{"compound": "Pb8 S7 Se1", "space_group": "Cmmm, no. 65", "system": "substitutional P impurity at the S site (P_S) (site 2 of 3), 1-in-14 replacement", "method": "DFT-HSE06", "substitution energy [eV]": 2.07}
{"compound": "Cl10 K4 O1 Ru2", "space_group": "I4/mmm, no. 139", "system": "substitutional Se impurity at the Cl site (Se_Cl) (1-fold site), 1-in-20 replacement", "method": "DFT-PBEsol", "remark": "doubtful: it relaxed to a cell whose proportions differ from the given one's by over 8%", "substitution energy [eV]": 2.25}
{"compound": "corundum-type V2O3", "system": "substitutional Sn impurity at the vanadium site (Sn_V), 1-in-16 replacement", "method": "DFT-HSE06", "substitution energy [eV]": 4.17}
{"compound": "Li1 Pd1 Sc1 Sn1", "space_group": "F-43m, no. 216", "system": "substitutional Tl impurity at the Sn site (Tl_Sn), 1-in-8 replacement", "method": "DFT-PBEsol", "substitution energy [eV]": 1.14}